DFT results

Calculations on the reaction GeCl4 → GeCl3* + Cl* on Si0.5Ge0.5(100)-(2×1), with one H on each dimer atom (1.22 nm² cell, gas at 10 Pa) with transition-state theory on HSE06-D3(BJ)//r2SCAN+rVV10 (remark: r2SCAN+rVV10 missed its lab check on sticking probabilities; one random arrangement of the alloy; other bonds change too; with estimated vibrations) yield a log10 of the net rate per site in s⁻¹, ignoring competing reactions (150 °C) of -13.3, a log10 of the net rate per site in s⁻¹, ignoring competing reactions (250 °C) of -10.6, a log10 of the net rate per site in s⁻¹, ignoring competing reactions (350 °C) of -8.8 and a log10 of the net rate per site in s⁻¹, ignoring competing reactions (450 °C) of -7.5.

Calculations on the reaction [C2H3O2]* + Hf(MeCp)2Me2 → Me* + [C2H3O2]Hf(MeCp)2Me* (Hf(MeCp)2Me2 = dimethylbis(methylcyclopentadienyl)hafnium) at a full inhibitor layer of acetic acid (bound by AcOH → C2H3O2* + ½ H2; 7.4 per nm²) on bare W(110) (1.48 nm² cell) with optB88-vdW//r2SCAN+rVV10 (remark: not checked against measurements; from a constrained structure, not a true saddle) yield a transition-state energy (relative to the separated reactants) of 6.55 eV.

Calculations on bis(ethylcyclopentadienyl)ruthenium adsorbed on a full inhibitor layer of butanoic acid (bound by nPrCOOH → C4H7O2* + ½ H2; 5.6 per nm²), less one molecule per cell, on bare TiN(100) slab (1.78 nm² surface unit cell) with transition-state theory on rev-vdW-DF2//r2SCAN+rVV10 (remark: not checked against measurements; with estimated vibrations) yield a log10 of the rate constant of molecular desorption in s⁻¹ (150 °C) of 12.1.

Calculations on H2 adsorbed on amorphous HfO2 with 6.7 OH/nm² after Mo(cht)(CO)3 → Mo(cht)(CO)2* + CO (1.19 nm² surface unit cell) with transition-state theory on HSE06-D3(BJ)//r2SCAN+rVV10 (remark: not checked against measurements; one patch of a glass that a learned potential made; the precursor's own reaction is doubtful; the reference surface relaxed to a lower form) yield a log10 of the rate constant of molecular desorption in s⁻¹ (150 °C) of 12.9, a log10 of the rate constant of molecular desorption in s⁻¹ (250 °C) of 13.0, a log10 of the rate constant of molecular desorption in s⁻¹ (350 °C) of 13.0 and a log10 of the rate constant of molecular desorption in s⁻¹ (450 °C) of 13.0.

With transition-state theory on rev-vdW-DF2//r2SCAN+rVV10, we obtain for the reaction [C4H9S]* + AlH3(NMe3) → [C4H9S]AlH3* + NMe3 (AlH3(NMe3) = trihydrido(trimethylamine)aluminium) at a full inhibitor layer of butanethiol (bound by BuSH → C4H9S* + ½ H2; 6.1 per nm²) on clean copper (111) surface (1.48 nm² periodic slab, gas held at 10 Pa) (remark: not checked against measurements; a higher saddle may lie on the way; with estimated vibrations) a log10 of the net rate per site in s⁻¹, ignoring competing reactions (150 °C) of -28.3, a log10 of the net rate per site in s⁻¹, ignoring competing reactions (250 °C) of -22.9 and a log10 of the net rate per site in s⁻¹, ignoring competing reactions (350 °C) of -19.2.

Calculations on the reaction O-H* + Hf(NMe2)4 → O-Hf(NMe2)3* + HNMe2 (Hf(NMe2)4 = tetrakis(dimethylamido)hafnium) on hydroxylated hexagonal La2O3(0001), with 10.0 OH per nm² (1.20 nm² cell) with optB88-vdW//r2SCAN+rVV10 (remark: not checked against measurements; other bonds change too; the slab has a lower form; the surface has many forms, and lower ones may exist) yield a reaction energy (from the separated reactants to the adsorbed products) of -2.25 eV, a reaction energy (from the separated reactants to the separated products) of -1.92 eV and a desorption energy of the gaseous product of 0.33 eV.

Calculations on the reaction O-[C8H11O2Si]* + MoCl5 → O-MoCl4* + [C8H11O2Si]Cl at a full inhibitor layer of trimethoxy(phenyl)silane (bound by SiPh(OMe)3 + H* → SiC8H11O2* + CH4O; 1.8 per nm²) on amorphous Al2O3 with 7.2 OH/nm² (1.11 nm² periodic slab, gas held at 10 Pa) with transition-state theory on HSE06-D3(BJ)//r2SCAN+rVV10 (remark: not checked against measurements; a product has no bond to the surface, and might desorb; an unconfirmed saddle; one patch of a glass that a learned potential made; the slab has a lower form; with estimated vibrations) yield a log10 of the reverse rate constant in s⁻¹ (400 °C) of 3.4.

Calculations on the reaction Mo(NMe2)3* + H2 → MoH(NMe2)2* + HNMe2 on amorphous MoO3 with 4.1 OH per nm² (a model of molybdenum's native oxide), carrying the product of O-H* + Mo(NMe2)4 → O-Mo(NMe2)3* + HNMe2 (1.46 nm² periodic slab, gas held at 10 Pa) with transition-state theory on HSE06-D3(BJ)//r2SCAN+rVV10 (remark: not checked against measurements; a structure isn't fully relaxed; its electronic state is in doubt; one patch of a glass that a learned potential made; the precursor's own reaction is doubtful) yield a Arrhenius activation energy of desorption of the gaseous product (250 °C) of 0.59 eV and a log10 of the rate constant of desorption of the gaseous product in s⁻¹ (250 °C) of 11.5.

Calculations on the reaction Hf(NEtMe)4 → Hf(NEtMe)3* + NEtMe* (Hf(NEtMe)4 = tetrakis(ethylmethylamido)hafnium) on Ru(0001) with 1 ML of H in fcc hollow sites (1.01 nm² periodic slab, gas held at 10 Pa) with transition-state theory on optB88-vdW//r2SCAN+rVV10 (remark: r2SCAN+rVV10 missed its lab check on sticking probabilities; a lower path may exist; another reaction may be faster; crowded by its periodic images; the product can fall back, so it assumes a further step that takes 1 s; with estimated vibrations) yield a log10 of the net rate per site in s⁻¹, ignoring competing reactions (150 °C) of -8.1, a log10 of the net rate per site in s⁻¹, ignoring competing reactions (250 °C) of -9.0, a log10 of the net rate per site in s⁻¹, ignoring competing reactions (350 °C) of -10.2 and a log10 of the net rate per site in s⁻¹, ignoring competing reactions (450 °C) of -11.0.

With transition-state theory on r2SCAN+rVV10, we obtain for the reaction C10H23Si* + H2O → C10H24OSi + H* at a full inhibitor layer of (dimethylamino)dimethyl(octyl)silane (bound by SiMe2(nOct)(NMe2) + H* → SiC10H23* + C2H7N; 2.8 per nm²) on amorphous SiO2 with 4.1 OH/nm² (1.45 nm² periodic slab, gas held at 10 Pa) (remark: this method missed its lab check on layers' densities and losses; one patch of a glass that a learned potential made; the reference surface relaxed to a lower form; the slab has a lower form) a Arrhenius activation energy of the reaction from the adsorbed state (250 °C) of 1.11 eV, a log10 of the prefactor of the reaction from the adsorbed state in s⁻¹ (250 °C) of 9.9, a log10 of the rate constant of the reaction from the adsorbed state in s⁻¹ (250 °C) of -0.7, a log10 of the reverse rate constant in s⁻¹ (250 °C) of 1.9, a Arrhenius activation energy of desorption of the gaseous product (250 °C) of 1.16 eV and a log10 of the prefactor of desorption of the gaseous product in s⁻¹ (250 °C) of 19.5.

Calculations on the reaction MoF6 → MoF5* + F* (with one of the surface's O pulled off it and onto the Mo) on amorphous InGaZnO4 with 6.9 OH/nm² (1.16 nm² periodic slab, gas held at 10 Pa) with transition-state theory on r2SCAN+rVV10 (remark: this method missed its lab check on sticking probabilities; a lower, reacted state exists; an approximate top, which may be no true saddle; one patch of a glass that a learned potential made; other bonds change too; the saddle covers only part of the step; the saddle may be that of another motion; the slab has a lower form; with estimated vibrations) yield a log10 of the reverse rate constant in s⁻¹ (250 °C) of 10.8.

With transition-state theory on rev-vdW-DF2//r2SCAN+rVV10 (no better than guessing on published processes), we obtain for the initial uptake of tris(tert-butoxy)(hydroxy)silane with no inhibitor on bare Cu(111) vs. methylated amorphous SiO2 standing in for SiOCH, σ(Si-CH3) = 2.8 nm⁻², σ(OH) = 1.4 nm⁻² (precursor supplied at 10 Pa) (remark: this method missed its lab check on sticking probabilities; first steps on ideal surfaces, not a film's selectivity; one patch of a glass that a learned potential made; the slab may have a lower form; this approach missed its lab check on selectivity) a log10 of the uptake rate on Cu(111) over that on SiOCH (150 °C) of 6.3, a log10 of the uptake rate on Cu(111) over that on SiOCH (250 °C) of 5.5 and a log10 of the uptake rate on Cu(111) over that on SiOCH (350 °C) of 5.1.

Calculations on the reaction O-H* + HfCl4 → O-HfCl3* + HCl at a full inhibitor layer of 3-hexyne (bound by hexyne + H* → C6H11*; 2.7 per nm²) on amorphous WO3 with 4.1 × 10¹⁴ OH/cm² (model of W native oxide) (1.46 nm² surface unit cell) with HSE06-D3(BJ)//r2SCAN+rVV10 (remark: not checked against measurements; from a constrained structure, not a true saddle; one patch of a glass that a learned potential made; the products lie above the transition state) yield a transition-state energy (relative to the separated reactants) of 0.65 eV and a shift of the transition-state energy by the inhibitor (inhibited less uninhibited surface, each at its best site) of 1.51 eV.

Calculations on the reaction O-H* + HfCp(OMe)3 → O-Hf(OMe)3* + CpH (HfCp(OMe)3 = (cyclopentadienyl)trimethoxohafnium) on disordered RuO2/Ru(0001) with 3.8 OH nm⁻², a stand-in for ruthenium's native oxide (1.57 nm² surface unit cell) with RPBE//r2SCAN+rVV10 (remark: r2SCAN+rVV10 missed its lab check on barriers; its electronic state is in doubt; one patch of a glass that a learned potential made) yield a transition-state energy (relative to the separated reactants) of 1.71 eV.

With r2SCAN+rVV10, we obtain for the reaction Ru(acac)2* + H2 → RuH(acac)* + Hacac on amorphous Si3N4 with 4.3 NH2 and 4.3 NH per nm², carrying the product of N-H* + Ru(acac)3 → N-Ru(acac)2* + Hacac (2.33 nm² surface unit cell) (remark: not checked against measurements; its edge-sharing tetrahedra may be unusually reactive; one patch of a glass that a learned potential made; the slab has a lower form) a reaction energy (from the separated reactants to the adsorbed products) of 0.71 eV, a reaction energy (from the separated reactants to the separated products) of 1.90 eV and a desorption energy of the gaseous product of 1.19 eV.

Calculations on an inhibitor layer of (dimethylamino)trimethylsilane (bound by SiMe3(NMe2) → SiC5H14N* + ½ H2) on bare Ir(111) (1.59 nm² cell, 0.6 molecules per nm²) with r2SCAN+rVV10 yield a mean length of the C-Ir bonds to the surface of 2.11 Å, a mean length of the N-Ir bonds to the surface of 2.24 Å, a mean Bader charge of a molecule's largest adsorbed fragment of 0.03 e and a change in the cell's dipole moment from the uninhibited surface (positive if its positive end points outward) of 0.95 e Å.

With rev-vdW-DF2//r2SCAN+rVV10, we obtain for MoCl5 adsorbed on bare β-Mo2N(001) (1.44 nm² surface unit cell) (remark: not checked against measurements; its electronic state is in doubt; r2SCAN+rVV10's magnetism here may be an artefact; the slab has a lower form) a molecular adsorption energy (negative if bound) of -6.42 eV.

Calculations on the reaction O-H* + Ru(tmm)(CO)3 → O-Ru(CO)3(tmm·H)* (Ru(tmm)(CO)3 = tricarbonyl(trimethylenemethane)ruthenium) at a full inhibitor layer of butanethiol (bound by BuSH + OH* → C4H9S* + H2O; 5.7 per nm²), less one molecule per cell, on (0001) surface of wurtzite CoO bearing 5.7 bridging OH groups per square nanometre, representing cobalt native oxide (1.40 nm² periodic slab, gas held at 10 Pa) with transition-state theory on optB88-vdW//r2SCAN+rVV10 (remark: not checked against measurements; a higher saddle may lie on the way; from a constrained structure, not a true saddle; other bonds change too; this method nearly closes the oxide's gap; with estimated vibrations) yield a log10 of the net rate per site in s⁻¹, ignoring competing reactions (150 °C) of -31.6, a log10 of the net rate per site in s⁻¹, ignoring competing reactions (250 °C) of -25.7 and a log10 of the net rate per site in s⁻¹, ignoring competing reactions (350 °C) of -22.2.

With optB88-vdW//r2SCAN+rVV10, we obtain for trimethoxy(propyl)silane adsorbed on clean cobalt (0001) surface (1.47 nm² surface unit cell) (remark: not checked against measurements) a molecular adsorption energy (negative if bound) of -1.34 eV.

With rev-vdW-DF2//r2SCAN+rVV10, we obtain for the reaction O-H* + MoO2Cl2 → O-MoO2Cl* + HCl at a full inhibitor layer of (dimethylamino)trimethylsilane (bound by SiMe3(NMe2) + H* → SiC3H9* + C2H7N; 2.3 per nm²) on hydroxylated rutile SnO2(110) (4.7 terminal and 4.7 bridging OH per nm²) (1.29 nm² surface unit cell) (remark: not checked against measurements; from a constrained structure, not a true saddle; sensitive to the slab's thickness; the products lie above the transition state) a transition-state energy (relative to the separated reactants) of 0.66 eV and a shift of the transition-state energy by the inhibitor (inhibited less uninhibited surface, each at its best site) of 0.63 eV.

Calculations on the reaction C4H9S* → C4H9* + S* at a full inhibitor layer of butanethiol (bound by BuSH → C4H9S* + H*; 3.6 per nm²) on pristine Si–Co–Si trilayer-terminated CoSi2(111) (1.10 nm² surface unit cell) with r2SCAN+rVV10 (remark: this method missed its lab check on layers' densities and losses) yield an activation barrier of 1.59 eV.

Calculations on the reaction Ru(dmpd)* + H2 → RuH* + Hdmpd on hydroxylated monoclinic ZrO2(-111), with 4.5 bridging OH per nm², carrying the product of O-H* + Ru(dmpd)2 → O-Ru(dmpd)* + Hdmpd (1.33 nm² periodic slab, gas held at 10 Pa) with transition-state theory on HSE06-D3(BJ)//r2SCAN+rVV10 (remark: not checked against measurements; a structure isn't fully relaxed; includes a rearrangement of the surface; the precursor's own reaction is doubtful; the product can fall back, so it assumes a further step that takes 1 s; with estimated vibrations) yield a log10 of the net rate per site in s⁻¹, ignoring competing reactions (150 °C) of -11.7, a log10 of the net rate per site in s⁻¹, ignoring competing reactions (250 °C) of -11.6, a log10 of the net rate per site in s⁻¹, ignoring competing reactions (350 °C) of -11.5 and a log10 of the net rate per site in s⁻¹, ignoring competing reactions (450 °C) of -11.4.

Calculations on the reaction Ru(cymene)(chd·H)* + H2 → RuH(cymene)* + chd·H2 on amorphous Ta2O5 with 4.7 OH per nm², carrying the product of O-H* + Ru(cymene)(chd) → O-Ru(cymene)(chd·H)* (1.27 nm² cell, gas at 10 Pa) with transition-state theory on rev-vdW-DF2//r2SCAN+rVV10 (remark: not checked against measurements; a higher saddle may lie on the way; a lower path may exist; one patch of a glass that a learned potential made; other bonds change too; the saddle may be that of another motion; the slab has a lower form) yield a Arrhenius activation energy of the reaction from the adsorbed state (250 °C) of 1.07 eV, a log10 of the rate constant of the reaction from the adsorbed state in s⁻¹ (250 °C) of 1.5, a log10 of the reverse rate constant in s⁻¹ (250 °C) of 8.9 and a log10 of the reaction probability per collision (250 °C) of -11.7.

With transition-state theory on rev-vdW-DF2//r2SCAN+rVV10, we obtain for the reaction Ru(tmm)(CO)3 → Ru(tmm)(CO)2* + CO* (Ru(tmm)(CO)3 = tricarbonyl(trimethylenemethane)ruthenium) at a full inhibitor layer of trimethoxy(propyl)silane (bound by Si(nPr)(OMe)3 → SiC5H13O2* + CH2O* + ½ H2; 2.0 per nm²) on clean molybdenum (110) surface (1.54 nm² periodic slab, gas held at 10 Pa) (remark: not checked against measurements; from a constrained structure, not a true saddle; the inhibitors move aside, over an unknown barrier; the top may be a constrained point on the way into the layer; with estimated vibrations) a log10 of the rate constant of the reaction from the adsorbed state in s⁻¹ (250 °C) of 0.8.